| Compound | Space group | Case | Theory | Remark | Result |
|---|---|---|---|---|---|
| ZrS2 monolayer on a polar single-layer CuGaP2Se6 substrate | - | √3×√3/1×1 supercell, twist angle 30°, polar layer strained to match, its polarization pointing toward ZrS2, which is on its Cu side | optB86b-vdW | not checked against measurements | vacuum-to-vacuum electrostatic potential step (top minus bottom) 0.104 V |
| indium gallium oxide (amorphous, 3 In per 1 Ga) | - | O atom (neighbours Ga at 1.88 Å (which has 6 O), In at 2.20 Å (5 O), In at 2.25 Å (6 O), In at 2.26 Å (6 O); 2.52 Å from the defect) at interstitial H (charge -1; as H on metal; nearest metals In at 1.8 Å, In at 1.9 Å, In at 3.0 Å, In at 3.1 Å and In at 3.1 Å) | LAK ΔSCF on r2SCAN geometries | not checked against measurements; a learned potential made the glass; usually not the lowest form at this charge; without the cell's charged background, about 0.2 eV higher per unit of positive charge | O 1s chemical shift in binding energy, referenced to the average of all O sites in the defect-free film -0.46 eV |
| a free-standing (111) film of 5 cation layers cut from cubic P-43m HfO2 | - | with 4 H2O taken up on each face per 44 Å² cell | r2SCAN on r2SCAN+rVV10 geometries | not checked against measurements; the film left that phase as it relaxed, and what it became depends on the search | slab energy in excess of the bulk crystal and free H2O at 0 K, divided by the total area of both surfaces -0.558 J/m^2; ΔE vs. bulk m-phase (P21/c) and free H2O at 0 K 21.6 meV per cation |
| the reaction Ru(EtCp)* → Ru(cyclo[C(CH2CH2)CHCHCHCH])* + H* on Al/Ru-terminated RuAl(110) | - | - | harmonic transition-state theory on rev-vdW-DF2 | this method missed its lab check on barriers | log10 k_fwd (s⁻¹) at 200 °C 6.7; log10 k_fwd (s⁻¹) at 300 °C 7.7; log10 k_fwd (s⁻¹) at 400 °C 8.4; log10(k_rev/s⁻¹) at 300 °C, per site at unit coverages 7.7 |
| W substituting for Al at the Σ5 (310)[001] symmetric tilt grain boundary in θ-CuAl2 | - | substituting for Al 1.6 Å from the boundary plane, one solute atom per 0.91 nm² | r2SCAN | not checked against measurements | energy of the segregated solute minus that of the solute on a substitutional site in bulk CuAl2 0.11 eV |
| a Ge dangling bond (backed by two Ge and one O) near the interface of HfO2 on Ge(001) | - | 0.4 Å into the Ge from interface 2, the lower (001) face of Ge against HfO2, total charge -1, reaction: Ge-H + H in a bond of the channel → bare Ge + H2 | HSE06 | one path at one site in one model; the bonds that change differ from those named; may include a change elsewhere in the stack; not checked against measurements | energy of the transition state relative to the neutral dangling bond alone, H2 in the gas and an electron at the conduction edge of Ge 1.20 eV |
| loss of one F atom from adsorbed Al(C2H5)2F to the surface, forming Al(C2H5)2* and F*, on Al-terminated Ni2Al3(10-11) | - | - | r2SCAN+rVV10//rev-vdW-DF2 | this method puts whole depositions too far uphill | surface reaction energy ΔE, each adsorbate in its own cell -0.03 eV |
| amorphous phase of In-Ga-Zn-O with 1:3:2 cation stoichiometry | - | O atom (bonded to 1 In and 2 Ga; 3.69 Å from the defect) at an O vacancy holding one H (charge +1; as H on metal; the missing O was bonded to 2 Ga and 1 Zn; nearest metals Ga at 1.8 Å, Zn at 2.0 Å, Ga at 2.8 Å, Zn at 3.3 Å and Ga at 3.5 Å) | LAK on r2SCAN geometries | such values missed their lab check; a learned potential made the glass; includes a lasting rearrangement of the glass | ¹⁷O QCC (C_Q) 4.91 MHz |
| HfC | Fm-3m | Ag migration by the interstitial mechanism | optB86b-vdW on r2SCAN geometries | not checked against measurements | activation energy for migration in three dimensions 2.58 eV; transition-state solution energy of Ag, highest saddle, vs. elemental bulk Ag 10.87 eV; ΔE (true interstitial − most stable form, on a host atom's site) 1.59 eV; migration barrier for purely interstitial diffusion, without occupying a host lattice site 0.99 eV |
| clean (110)-oriented InP surface | - | reaction As(CH3)3(g) → As(CH3)2* + CH3* (dissociative adsorption; As(CH3)2 goes to the P atom and CH3 to the In atom) at two bonded surface atoms (bare In and bare P), 1.47 nm² supercell | transition-state theory on r2SCAN+rVV10 | this method missed its lab check on barriers; a higher saddle may lie on the way; a lower path may exist | log10 of the barrier-crossing rate in s⁻¹ per vacant site from the gas phase at 400 °C and 1 Torr -9.4; log10 of the barrier-crossing rate in s⁻¹ per vacant site from the gas phase at 550 °C and 1 Torr -7.3; log10 of the barrier-crossing rate in s⁻¹ per vacant site from the gas phase at 700 °C and 1 Torr -5.8; log10(kf/s⁻¹) at 400 °C starting from the adsorbed pre-reaction complex -5.8; log10(kf/s⁻¹) at 550 °C starting from the adsorbed pre-reaction complex -2.4; log10(kf/s⁻¹) at 700 °C starting from the adsorbed pre-reaction complex 0.1 |
| amorphous phase of In-Ga-Zn-O with 1:1:4 cation stoichiometry | - | O atom (bonded to 1 Ga and 3 Zn; 2.96 Å from the defect) at an O vacancy holding one H (charge +1; as H on metal; the missing O was bonded to 2 Ga and 2 Zn; nearest metals Ga at 1.8 Å, Ga at 1.9 Å, Zn at 2.5 Å, Zn at 2.7 Å and Zn at 3.3 Å) | r2SCAN | such values missed their lab check; a learned potential made the glass; includes a lasting rearrangement of the glass | ¹⁷O QCC (C_Q) -2.89 MHz; η (EFG) 0.38 |
| Zn2SnO4 (P4122):Ti_Sn 25%, 3.1×10²¹ cm⁻³ | - | without spin-orbit coupling, periodic arrangement of neutral dopant atoms, undoped bulk r2SCAN cell dimensions | LAK on r2SCAN geometries | not checked against measurements | ΔE on doping of the lowest split VBM level -0.008 eV; lowest-sublevel spectral weight of the split valence band edge Ev 67 %; doping-induced shift of the second-lowest VBM-derived level 0.039 eV; weight of the second-lowest split VBM level in the spectral function 29 % |
| (111)-oriented germanium passivated with one hydrogen atom on each topmost atom | - | ordered monolayer of the alkyne C10H18 (Ge-H* + R-C≡CH → Ge-CH=CHR*, R = octyl), 3.61 × 10¹⁴ molecules/cm², 1 per cell | rev-vdW-DF2 | this kind of calculation missed its lab check | d_SAM (top uncoated-surface atom to top adsorbate atom, excl. H) 9.3 Å |
| Ga dangling bond (backed by three As) with Ge in place of the Ga near the interface of Al2O3 on In0.5Ga0.5As(110) | - | 0.8 Å deep in In0.5Ga0.5As from interface 2, the bottom (110) face of In0.5Ga0.5As in contact with Al2O3 | r2SCAN | one site in one model; shallow levels aren't counted | stable charge from the valence band maximum to the conduction band minimum of In0.5Ga0.5As 0.00 e |
| alpha-Si3N4 | P31c | Mn at an interstitial site | HSE06 | a lower state may be missing; less sure for a partly filled d or f shell; a charge may not be stable; the carriers may be the host's own; the host's gap may be too narrow; this method missed its lab check | E(−3/−4) - E_VBM 6.10 eV; E_CBM - E(−3/−4) 0.03 eV |
| gallium zinc oxide (amorphous, 1 Ga per 1 Zn) | - | O atom (bonded to 1 Ga and 2 Zn; 2.65 Å from the defect) at interstitial H (charge +1; as a hydroxyl; nearest metals Ga at 2.4 Å, Ga at 2.4 Å, Zn at 2.5 Å, Zn at 2.6 Å and Zn at 2.9 Å) | HSE06 on r2SCAN geometries | such values missed their lab check; a learned potential made the glass | ¹⁷O QCC (C_Q) 6.27 MHz |